Calculated properties

Ni2Zr3Ge4 (C2/m), neutral Zr vacancy (8-fold site), 27-atom cell | mBEEF | density of states within about 0.4 eV of the Fermi level: 0.489 states/eV per atom
B8 Nb3 Ta3 (#2) | DFT (PBEsol) | density of states within about 0.4 eV of the Fermi level: 0.284 states/eV per atom | energy of mixing from Ta3B4 and Nb3B4 in the Immm structure: -3.008 meV/atom
Mn1 Te4 Ti1 (#164) | rVV10 | density of states within about 0.4 eV of the Fermi level: 0.659 states/eV per atom | spin polarisation near the Fermi level: -10.56 % | largest spin moment on one atom: 2.997 μB
Ni1 Pd3 (100) surface (#139), 7.6 Å thick film | HSE06 hybrid DFT | work function: 4.80 eV
Rb2Pd3S4 (Fddd), (010) surface, 8.0 Å film | HSE06 hybrid DFT (remark: doubtful) | work function: 4.62 eV
N6 V1 W5 (#187), C dopant on a N site (site 1 of 3), 1-in-24 replacement | DFT (PBEsol) | density of states within about 0.4 eV of the Fermi level: 0.470 states/eV per atom
In1 N1 O1 Zn1 (100) surface (#29), 11.7 Å thick film | r2SCAN+D3(BJ)-ATM | electron affinity: 4.85 eV
Au3 Ba1 Bi3 (#176) | DFT (PBEsol) | volume: 27.5 Å³ per atom
Ge2 Pt1 (110) surface (#58), 12.7 Å thick film | HSE06 hybrid DFT | computed band gap: 0.00 eV; vs experimental value: bulk Ge2 Pt1 (Pnnm): band gap 0 eV (metallic, no gap)
Ga1 O3 Sc1 (#15) | DFT (PBEsol) | lowest optical phonon at the zone centre (negative if imaginary): 85.26 cm⁻¹
Ag2 In3 La3 Rh1 (#157), Sn dopant on an In site, 1-in-9 replacement | DFT (PBEsol) | density of states within about 0.4 eV of the Fermi level: 0.844 states/eV per atom
Ag3AsS4 (Pmn21), (100) surface, 15.5 Å film | HISS | ionization energy: 6.76 eV
Ag3 Bi3 Ga1 S8 (#166), neutral Bi vacancy, simulation box of 30 atoms | DFT (PBEsol) | density of states within about 0.4 eV of the Fermi level: 0.484 states/eV per atom
Cs2 K2 O4 Os1 (010) surface (#12), 9.6 Å thick film | HSE06 hybrid DFT | largest spin moment on one atom: 0.998 μB
S4 V5 (#87), Li dopant on a vanadium site (7-fold site), 1-in-15 replacement | PET-MAD-S 1.6 (machine-learned potential) | substitution energy: -0.43 eV
Hf1 Pd6 Ta1 (#194), neutral Ta vacancy, 48-atom supercell, elemental reference states | r2SCAN+D3(BJ)-ATM | formation energy: 1.28 eV